* CaPd2Ga3 in No. 191: r²SCAN mean Bader basin volume (Ca) 13.8 Å³, mean Bader basin volume (Pd) 19.9 Å³, mean Bader basin volume (Ga) 17.5 Å³
* Sr3MoN4 in Pbca: r²SCAN field gradient Vzz (Mo) 3.21 ×10²¹ V/m², field gradient's asymmetry (Mo) 0.99, quadrupole coupling size (Mo) 1.71 MHz, highest NQR line (Mo) 0.452 MHz
* CaPdGa in No. 62: r²SCAN colour CIELAB (L*) 81, colour CIELAB (a*) 4, colour CIELAB (b*) 7, colour CIELAB (C*) 8
* Cs2Sb in Pnma: r²SCAN+rVV10 electron mass (along b) 0.37 m_e, electron mass (along c) 0.41 m_e, electron mass (along a) 0.84 m_e
* C11H15NO2 in No. 4: HSE06 calculated least direct gap 4.21 eV, calculated band gap with spin-orbit coupling 4.21 eV
* Rb2ZnCl2F2 in No. 139: HSE06 calculated band gap 5.90 eV
* Pd6Cu2Zn in No. 12: r²SCAN interband ε2 (3 eV) 9.6, interband ε2 (5 eV) 5.3
* CsKReF6 in No. 163: r²SCAN volume 22.5 Å³ per atom